Computed values

1. GaN, Mn–Al defect pair (Mn_Ga–Al_Ga), charge +1, spin 3/2, about C1 symmetry, nucleus: Ga with 4 N at 1.93 to 1.95 Å, 3.24 Å from the atom with the most spin: HSE06 (remark: the isotropic part lacks core polarization) ⁶⁹Ga A-tensor eigenvalue of least magnitude 19.9 MHz, middle principal value of A(⁶⁹Ga) by magnitude 20.8 MHz, principal value of A(⁶⁹Ga) with the greatest magnitude 25.8 MHz
2. AlN, Ga–B defect pair (Ga_Al–B_Al), charge +1, spin 1/2, about C1 symmetry, nucleus: Ga with 4 N at 1.93 to 2.04 Å, part of the defect, 3.74 Å from the atom with the most spin: HSE06 (remark: the isotropic part lacks core polarization) ⁶⁹Ga A-tensor eigenvalue of least magnitude -0.19 MHz, middle principal value of A(⁶⁹Ga) by magnitude -1.19 MHz, principal value of A(⁶⁹Ga) with the greatest magnitude -1.28 MHz
3. GaP, vacancy–Te defect pair (V_Ga–Te_P), charge +1, spin 3/2, about C3v symmetry, nucleus: Ga with 4 P at 2.35 to 2.36 Å, 2.35 Å from the atom with the most spin, mean of 6 alike: HSE06 (remark: the ground state is unsure; the isotropic part lacks core polarization) ⁶⁹Ga A-tensor eigenvalue of least magnitude -19.1 MHz, middle principal value of A(⁶⁹Ga) by magnitude -21.5 MHz, principal value of A(⁶⁹Ga) with the greatest magnitude -22.6 MHz
4. GaAs, vacancy–Te defect pair (V_Ga–Te_As), charge 0, spin 1, about C3v symmetry, nucleus: Ga with 4 As at 2.44 to 2.47 Å, 2.44 Å from the atom with the most spin, mean of 3 alike: HSE06 (remark: the ground state is unsure; probably depends on the cell's size; the isotropic part lacks core polarization) ⁶⁹Ga A-tensor eigenvalue of least magnitude -21.3 MHz, middle principal value of A(⁶⁹Ga) by magnitude -24.1 MHz, principal value of A(⁶⁹Ga) with the greatest magnitude -25.5 MHz
5. c-In2O3, N–Ga defect pair (N_O–Ga_In), charge 0, spin 1/2, on the In site with 6 O at a mean 2.19 Å, about C1 symmetry, nucleus: Ga with 4 O at 1.97 to 2.25 Å and 1 N at 2.00 Å, part of the defect, 2.0 Å from the atom with the most spin: HSE06 (remark: the isotropic part lacks core polarization) ⁶⁹Ga A-tensor eigenvalue of least magnitude -118 MHz, middle principal value of A(⁶⁹Ga) by magnitude -119 MHz, principal value of A(⁶⁹Ga) with the greatest magnitude -123 MHz
6. β-Ga2O3 (space group C2/m, monoclinic), Zn–C defect pair (Zn_Ga–C_O), charge 0, spin 1/2, on the Ga site with 4 O at a mean 1.84 Å and the O site with 3 Ga at a mean 1.87 Å, about C1 symmetry, nucleus: Ga with 3 O at 1.84 to 1.88 Å and 1 C at 1.99 Å, 1.99 Å from the atom with the most spin: HSE06 (remark: the isotropic part lacks core polarization) ⁶⁹Ga A-tensor eigenvalue of least magnitude 7.74 MHz, middle principal value of A(⁶⁹Ga) by magnitude -26.4 MHz, principal value of A(⁶⁹Ga) with the greatest magnitude -29.2 MHz
7. alpha-quartz SiO2 (space group P3221, trigonal), Ga–As defect pair (Ga_Si–As_Si), charge -1, spin 1/2, about C1 symmetry, nucleus: Ga with 4 O at 1.80 to 1.82 Å, part of the defect, 3.25 Å from the atom with the most spin: HSE06 (remark: this charge is never the stable one; the isotropic part lacks core polarization) ⁶⁹Ga A-tensor eigenvalue of least magnitude 58.8 MHz, middle principal value of A(⁶⁹Ga) by magnitude 59.0 MHz, principal value of A(⁶⁹Ga) with the greatest magnitude 69.0 MHz
8. InGaZnO4 (space group P2/m, monoclinic), W–N defect pair (W_In–N_O), Ga and Zn ordered in rows, charge +1, spin 1/2, on the In site with 6 O at a mean 2.19 Å and the O site with 1 Ga and 3 In at a mean 2.15 Å, about Cs symmetry, nucleus: Ga with 4 O at 1.88 to 2.08 Å and 1 N at 2.04 Å, 3.48 Å from the atom with the most spin: HSE06 (remark: sensitive to the k-mesh; rough, as it's sensitive to the k-mesh; the isotropic part lacks core polarization) ⁶⁹Ga A-tensor eigenvalue of least magnitude 1.57 MHz, middle principal value of A(⁶⁹Ga) by magnitude 3.28 MHz, principal value of A(⁶⁹Ga) with the greatest magnitude 3.56 MHz
9. InP, Ga-for-P substitution, charge 0, spin 1, about C3v symmetry, nucleus: Ga with 4 In at 2.54 to 2.69 Å, part of the defect and with the most spin: HSE06 (remark: the ground state is unsure; the isotropic part lacks core polarization) ⁶⁹Ga A-tensor eigenvalue of least magnitude -45.7 MHz, middle principal value of A(⁶⁹Ga) by magnitude -45.7 MHz, principal value of A(⁶⁹Ga) with the greatest magnitude -179 MHz